## hexagonal CoMn2Rb3F9 in P63/mmc
PBE+U results
volume: 16 Å3/atom

## Au4Co5Sn3 in P3m1
PBEsol results
volume: 16 Å3/atom

## monoclinic VTaO5 in P2/m, +1% (001) biaxial strain
HSEsol results
calculated smallest direct gap: 2.586 eV

## orthorhombic HfSrO3 in Amm2
GLLB-SC results
remark: doubtful
directional harmonic mean hole mass ⟨1/m_h*⟩⁻¹: 2.177 m₀

## Cd8S7Se in P3m1, +4.5% uniaxial strain along [1-100]
PET-OMAD-S (machine-learned potential) results
total energy per atom referenced to zero strain: 7.759 meV/atom
applied uniaxial stress (σ > 0 for tension): 2.310 GPa

## HoMn12C6 in R-3m
PBE results
unit cell dimension a: 9.262 Å
c-axis lattice parameter: 7.525 Å

## orthorhombic Hg2MgCdSTe3 in Aem2
PBE results
formation enthalpy: -0.4 eV/atom

## orthorhombic Sn2SiGeO8 in Pmmm, +1% (001) biaxial strain
PET-OMAD-S (machine-learned potential) results
volume: 11 Å3/atom

## GeSi9C2 in Pm, +2% uniaxial strain along [100]
PBEsol results
volume: 16 Å3/atom

## rhombohedral BiSbSe2Te in R3m, biaxially strained by +1.5% in the (0001) plane, cell otherwise fixed
revPBE+D3 results
total energy per atom referenced to zero strain: 3.928 meV/atom
avg. in-plane stress (+ = tension): 1.473 GPa

## trigonal AlInScN3 in P3m1
GW (G0W0 from PBE) results
calculated E_g: 2.7 eV

## KScHf2O6 in I-42m
SevenNet-0 (machine-learned potential) results
lowest ω_opt(Γ) (< 0 if imaginary): -208.1 1/cm